Crystal	Space group	System	Method	Remark	Total magnetic moment per cell [Bohr magnetons]	max. atomic spin moment ms [Bohr magnetons]
alpha-CsF2H	I4/mcm	neutral interstitial Cu atom (Cu_i), 32-atom cell	r²SCAN	-	1	0.552
InGa3Se3S	P3m1	Cd substituting for In, under +2% of biaxial strain in the (0001) plane (on the ordered crystal's own axes), 1 in 4	B3LYP	doubtful	0.500	0.043
Bi2GeS2Te2	-	S-site P (P_S) (6-fold site) in a sheet, 1 in 8	PBEsol	doubtful: the moment doesn't fit the electron count, so bands are partly filled on this k-mesh	0.771	0.045
AlN2Sc	P4/mmm	neutral vacant Sc site (Va_Sc), 32-atom cell	PBE	doubtful: the moment doesn't fit the electron count, so bands are partly filled on this k-mesh	0.526	0.091
CuPt-ordered AsGa2P	-	neutral vacant Ga site (Va_Ga) (next to 1 As and 3 P), 28-atom cell	PBE	doubtful: the moment doesn't fit the electron count, so bands are partly filled on this k-mesh	0.698	0.058
ZnTiO3	Pna21	Al substituting for Ti, 1 in 8	PBE+U	-	0.921	0.156
Br2ClTl3	P-6m2	Br-site Se (Se_Br), 1 in 8	RPBE	doubtful: the moment doesn't fit the electron count, so bands are partly filled on this k-mesh	0.665	0.270
Na3ZrF8	Cmcm	neutral Zr-on-Na antisite (site 2 of 2), 24-atom cell	BLYP	-	1	0.310
Ba3HfO9Ti2	Cmm2	neutral vacant O site (Va_O) (next to 1 Hf and 1 Ti), 30-atom cell	r²SCAN	-	0.001	0.264
Hf3O8Zr	I-42m	Hf-site Ta (Ta_Hf) (site 2 of 2), 1 in 12	PBE	-	0.998	0.661
willemite-II N4Si3	I-43d	N-site C (C_N), 1 in 16	PBEsol	-	1	0.362
beta-AlF3	-	Al-site Cd (Cd_Al) (site 1 of 2), 1 in 6	PBE	-	1	0.137
NbScSi2Te8	Cm	neutral vacant Si site (Va_Si) (next to 1 Nb and 3 Te), 36-atom cell	RPBE	doubtful	0.126	0.090
2H-Se2W	-	Se-site Cl (Cl_Se), 1 in 16	PBEsol	doubtful: the cell may not be fully relaxed	0.203	0.044
GaAl5P6	Cm	Sn substituting for P (site 2 of 6), 1 in 18	HSE06	doubtful	1	0.342
MoS2Te2W	P-6m2	neutral vacant S site (Va_S), 24-atom cell	PBE	doubtful	0.248	0.062
SnSi5	P3m1	neutral Si vacancy (site 5 of 5), 24-atom cell	PBE0	doubtful	0.500	0.102
AlGaN2	Cm	neutral vacant Al site (Va_Al) (site 1 of 3), 36-atom cell	PBE	-	3	0.438
InAlO3	R32	neutral In vacancy, 40-atom cell	PBEsol	-	3	0.369
Br6Ge2Mg	P-3m1	Ge-site Sb (Sb_Ge), 1 in 8	rVV10	doubtful: the moment doesn't fit the electron count, so bands are partly filled on this k-mesh	0.617	0.202
F6LiP	R-3	P-site Sn (Sn_P), under +3% of biaxial strain in the (0001) plane (on the ordered crystal's own axes), 1 in 4	r2SCAN+rVV10	-	0.989	0.088
ClCs2PRb2	R-3m	Cl-site S (S_Cl), 1 in 4	HSE06	-	1	0.135
β-InSe	-	In-site Pb (Pb_In), 1 in 16	PBE+D3(BJ)	doubtful: the moment doesn't fit the electron count, so bands are partly filled on this k-mesh	0.752	0.106
Zn3S2Se	Cm	P substituting for Se (site 2 of 2), 1 in 6	r²SCAN	doubtful	0.240	0.053
CdI2-type NiO2	-	neutral vacant Ni site (Va_Ni), 27-atom cell	WC	-	4	0.519
Mg2SSe	R3m	neutral vacant Mg site (Va_Mg) (next to 1 S and 3 Se), 32-atom cell	r2SCAN+rVV10	-	2	0.382
Ge3N8Si3	R3	Si-site Bi (Bi_Si), 1 in 6	PBE	-	0.922	0.114
baddeleyite (O2Zr)	-	Zr-site La (La_Zr), 1 in 8	LDA	-	0.992	0.139
GeS3SeSn	P1	S-site Br (Br_S) (site 1 of 3), 1 in 18	LDA	-	1	0.363
CdCl2-type Cl2Ni	-	Cl-site Se (Se_Cl), under -2% of biaxial strain in the (0001) plane, 7.14% Se	r2SCAN+rVV10	-	13	1.550
GePt2SiTi2	P-4m2	neutral Pt on the Ge site (Pt_Ge), under -0.75% of biaxial strain in the (001) plane, 48-atom cell	LDA	doubtful: the moment doesn't fit the electron count, so bands are partly filled on this k-mesh	1.782	0.194
Mg5O6Zn	C2/m	O-site F (F_O) (next to 4 Mg and 2 Zn), 1 in 12	vdW-DF2	doubtful	0.122	0.021